* Sc5Ir6Sn (C2/m), Nb substituting for Sc (site 2 of 3), substituted fraction x = 1/10: AM05 (remark: doubtful: it includes the strain energy of another functional's geometry) energy of substitution 1.44 eV
* MnAuAg(110) surface (I4mm), 7.1 Å slab: r2SCAN+rVV10 calculated Eg 0.00 eV
* PdCu2Au2 (C2/m): r2SCAN E_f -0.09 eV/atom
* BaCu4P2 (C2/m), (110) surface, 7.6 Å film: HSE06 vacuum work function 4.56 eV
* Ta5NbMo6 (Immm): HSE12s calculated Eg 0.00 eV
* Co6Al5Ge (Cmmm): r2SCAN density of states N(E) averaged over approximately EF ± 0.4 eV 0.405 states/eV per atom, degree of spin polarisation around EF 47.86 %, max. atomic spin moment ms 0.537 Bohr magnetons
* Rh2Ni (Pmmn): r2SCAN E_f 0.04 eV/atom
* IGZO (InGaZnO4) (R3m), Br substituting for O (next to 3 Ga), substituted fraction x = 1/28: r2SCAN unit-cell edge length a 3.388 Å, unit cell dimension c 25.63 Å, mean dopant-site bond length (CN = 3) 2.393 Å, ΔV/V (per-atom volumes) 4.228 %